Within GGA-PBEsol, a (001)-oriented surface of orthorhombic barium diiodide in #62 (slab thickness = 21.1 Å) is found to have a surface energy γ of 0.2 J m⁻².